PdTi$_{5}$ (space group No. 65) / PET-OMAD-S (machine-learned potential) / mean atomic volume 16 Å3/atom